First-principles data

According to r2SCAN, Co5Zn2GaB2 (P4/mbm) has a spectral width of the hyperbolic regime of 0.00 eV and a ⟨ε2^inter⟩ (800–2500 nm) of 30.